When MnO2 (phase not stated) is measured, the density is 5 g/cm³ (298 K).
Task: estimate the r2SCAN+U result for gamma-MnO2 in C2/m.
Answer: ρ 4.97 g/cm³

Q: What does r2SCAN meta-GGA give for tetragonal V4FeP in I422?
A: The calculated bandgap is 0.00 eV.